Compound & System & Method & Remark & Result \\
\hline
InGaZnO4 in the amorphous state & O atom (bonded to 2 In and 1 Ga; 3.08 Å from the defect) at interstitial H (charge -1; as a hydroxyl; nearest metals Zn at 2.4 Å, Ga at 2.6 Å, In at 2.6 Å, In at 2.9 Å and Zn at 3.2 Å) & HSE06 on r2SCAN geometries & such values missed their lab check; a learned potential made the glass; it may ionize in a larger cell; metals trap two of the electrons, and in HSE06 such forms are almost never as stable as charge +1; includes a lasting rearrangement of the glass & quadrupole coupling C_Q of ¹⁷O 3.84 MHz \\
amorphous 4:2:3 indium-gallium-zinc oxide & O atom (bonded to 1 In and 2 Zn at 1.87 to 2.03 Å), pristine structure from quench run 3 & r²SCAN & such values missed their lab check; a learned potential made the glass; the sign means little, as η is near 1 & quadrupole coupling C_Q of ¹⁷O 5.43 MHz; field-gradient asymmetry η 0.90 \\
amorphous indium-gallium oxide (3:1 In:Ga) & O atom (bonded to 1 In and 2 Ga; 2.76 Å from the defect) at interstitial H (charge -1; as a hydroxyl; nearest metals Ga at 2.5 Å, Ga at 2.5 Å, In at 2.5 Å, In at 2.6 Å and In at 2.7 Å) & LAK on r2SCAN geometries & such values missed their lab check; a learned potential made the glass; metals trap two of the electrons, and in HSE06 such forms are almost never as stable as charge +1 & quadrupole coupling C_Q of ¹⁷O 5.40 MHz \\
amorphous gallium-zinc oxide (1:2 Ga:Zn) & O atom (bonded to 1 Ga and 3 Zn; 3.63 Å from the defect) at an O vacancy holding one H (charge -1; as H on metal; the missing O was bonded to 4 Zn; nearest metals Zn at 1.6 Å, Zn at 1.8 Å, Zn at 1.9 Å, Zn at 2.1 Å and Zn at 2.9 Å) & HSE06 on r2SCAN geometries & such values missed their lab check; a learned potential made the glass; it may ionize in a larger cell; metals trap two of the electrons, and in HSE06 such forms are almost never as stable as charge +1 & quadrupole coupling C_Q of ¹⁷O 1.93 MHz \\
amorphous In-Ga-Zn oxide (In:Ga:Zn = 2:1:1) & O atom (bonded to 1 In, 2 Ga and 1 Zn at 1.91 to 2.31 Å), defect-free, quenched sample 1 & LAK on r2SCAN geometries & such values missed their lab check; a learned potential made the glass & quadrupole coupling C_Q of ¹⁷O 2.36 MHz \\
amorphous 3:1:2 indium-gallium-zinc oxide & O atom (bonded to 1 In and 2 Ga; to 1 In, 2 Ga and 1 Zn without the defect; 1.84 Å from the defect) at interstitial H (charge +1; as a hydroxyl; nearest metals Zn at 2.2 Å, Ga at 2.5 Å, Ga at 2.8 Å, Zn at 2.8 Å and In at 3.0 Å) & HSE06 on r2SCAN geometries & such values missed their lab check; a learned potential made the glass & quadrupole coupling C_Q of ¹⁷O 4.46 MHz \\
amorphous 1:1:4 indium-gallium-zinc oxide & O atom (bonded to 1 In and 3 Zn; 3.17 Å from the defect) at an O vacancy holding one H (charge -1; as H on metal; the missing O was bonded to 1 In, 1 Ga and 2 Zn; nearest metals Zn at 1.6 Å, In at 1.6 Å, Zn at 2.1 Å, Zn at 2.4 Å and Ga at 2.9 Å) & r²SCAN & such values missed their lab check; a learned potential made the glass; it may ionize in a larger cell; metals trap two of the electrons, and in HSE06 such forms are almost never as stable as charge +1 & quadrupole coupling C_Q of ¹⁷O 3.06 MHz; field-gradient asymmetry η 0.40 \\
amorphous 5:1:3 indium-gallium-zinc oxide & O atom (bonded to 3 In and 1 Zn; 3.23 Å from the defect) at interstitial H (charge -1; as H on metal; nearest metals In at 1.8 Å, Zn at 1.9 Å, In at 2.7 Å, Zn at 2.8 Å and Zn at 3.6 Å) & LAK on r2SCAN geometries & such values missed their lab check; a learned potential made the glass; usually not the lowest form at this charge & quadrupole coupling C_Q of ¹⁷O 1.56 MHz \\
amorphous gallium-zinc oxide (1:5 Ga:Zn) & O atom (bonded to 1 Ga and 2 Zn; 1.59 Å from the defect) at interstitial H (charge -1; as a hydroxyl; nearest metals Zn at 2.2 Å, Ga at 2.3 Å, Zn at 2.5 Å, Zn at 2.6 Å and Zn at 2.7 Å) & LAK on r2SCAN geometries & such values missed their lab check; a learned potential made the glass; metals trap two of the electrons, and in HSE06 such forms are almost never as stable as charge +1; includes a lasting rearrangement of the glass & quadrupole coupling C_Q of ¹⁷O 4.06 MHz \\
amorphous 1:3:2 indium-gallium-zinc oxide & O atom (bonded to 2 Ga and 1 Zn; 3.78 Å from the defect) at interstitial H (charge -1; as a hydroxyl; nearest metals Zn at 2.4 Å, In at 2.7 Å, In at 2.8 Å, Ga at 2.8 Å and Ga at 3.0 Å) & LAK on r2SCAN geometries & such values missed their lab check; a learned potential made the glass; it may ionize in a larger cell; metals trap two of the electrons, and in HSE06 such forms are almost never as stable as charge +1 & quadrupole coupling C_Q of ¹⁷O 4.60 MHz \\
amorphous 3:1:1 indium-gallium-zinc oxide & O atom (bonded to 1 In and 2 Ga; 2.42 Å from the defect) at an O vacancy holding one H (charge -1; as H on metal; the missing O was bonded to 3 In and 1 Ga; nearest metals Ga at 1.7 Å, In at 2.4 Å, In at 2.6 Å, In at 2.9 Å and In at 3.4 Å) & HSE06 on r2SCAN geometries & such values missed their lab check; a learned potential made the glass; it may ionize in a larger cell; metals trap two of the electrons, and in HSE06 such forms are almost never as stable as charge +1; includes a lasting rearrangement of the glass & quadrupole coupling C_Q of ¹⁷O 5.12 MHz \\
amorphous 5:1:6 indium-gallium-zinc oxide & O atom (bonded to 4 Zn; 3.72 Å from the defect) at interstitial H (charge +1; as a hydroxyl; nearest metals Zn at 2.5 Å, Zn at 2.6 Å, In at 2.7 Å, In at 3.0 Å and Zn at 3.3 Å) & r²SCAN & such values missed their lab check; a learned potential made the glass; the sign means little, as η is near 1 & quadrupole coupling C_Q of ¹⁷O -1.52 MHz; field-gradient asymmetry η 0.97 \\